{"compound": "ferroelectric LiNbO3", "system": "Ar in an interstitial position", "method": "DD-RSH-CAM", "remark": "the guest may have taken a host atom's site", "shortest Ar–Li separation, defect charge +4 [angstrom]": 2.27, "shortest Ar–Li separation, defect charge +2 [angstrom]": 2.21, "shortest Ar–O separation, defect charge 0 [angstrom]": 2.41}